{"compound": "Zn3S2Se", "space_group": "P3m1", "system": "+3% biaxial strain in the (0001) plane", "method": "PBEsol", "ΔE vs. the undeformed cell [meV atom⁻¹]": 15.45, "⟨σ_∥⟩ (tension positive) [GPa]": 4.045}
{"compound": "SnCu2BeTe4", "space_group": "#82", "method": "HSE06", "theoretical VBM–CBM gap [eV]": 0.75}
{"compound": "MnFeInGa", "space_group": "Pmmm", "system": "-3% biaxial strain in the (010) plane", "method": "r2SCAN", "cell volume per atom [Å^3/atom]": 14.9}
{"compound": "Pt2KSe3", "space_group": "#166", "method": "LDA", "formation energy per atom [eV atom⁻¹]": -0.62}